Calculated properties

Within r2SCAN meta-GGA, Li5HBr3F (space group Cm, no. 8) is found to have an average distance from the Li site to its first coordination shell of 2.480 Å.